We ran r²SCAN+U on La₃MoO₆ (space group R3̄) (remark: the magnetic order is undecided) and found that its net spin moment is 0.00 Bohr magnetons per atom.
When Mg₄VO₅ (space group R3̄m) is calculated with HSE, the calculated energy gap is 3.19 eV.
We ran HSE06 without dispersion (on r²SCAN+rVV10's structures) on PbSnS₂ (space group Pmc2₁) (scheme: MBD-FI, parts: layers) and found that its exfoliation energy (HSE06, no vdW correction) is 11.7 meV/Å^2.
We ran r²SCAN+rVV10 on monoclinic Rb₂MoO₄ and found that its calculated energy gap is 4.91 eV.
When Co3Rh (space group P-6m2) (double counting: fixed, kelvin: 300) is calculated with r²SCAN+DMFT at 300 K with a fixed double counting, the magnetic-ion contribution to the states at the poorer edge of the DMFT gap (0 if there is no gap or a wide band sets it) is 0.00 %.
When the (11-20) surface of MgZn2As2 (space group P-3m1) (atoms: as cut) is calculated with r²SCAN+rVV10, the ionisation potential from a semi-local functional is 4.19 eV and the EA (semi-local DFT) is 3.63 eV.
We ran GGA-PBEsol on Hf3Al4C6 (space group R-3m) and found that its mean atomic volume is 11.8 Å^3/atom.
When MnCo5Ga4 (space group P4/mmm) is calculated with r²SCAN, from the Fermi surface, the mean free-carrier plasma frequency ωpl is 3.91 eV.
When a hydrogen interstitial in β-ZnP₂ (space group P2₁/c) is calculated with r²SCAN, against HSE06's band edges, the donor transition level below the conduction band minimum is 0.57 eV, the ionisation energy of the defect's deepest level with respect to the closer band edge is 0.57 eV, the acceptor CTL w.r.t. VBM is 0.88 eV and the E_f(H_i⁺, EF = E_VBM) is 1.03 eV.
When a (103)-oriented surface of Fe₂Co₂Al (space group I4/mmm) is calculated with r²SCAN, the γ_surf is 2.79 J m-2.
When Sr16CaZn7P16 (space group P1) is calculated with HSEsol, the calculated energy gap is 1.58 eV.
We ran HSE on AuScO2 (space group P63/mmc) and found that its net spin moment is 0.00 Bohr magnetons per atom.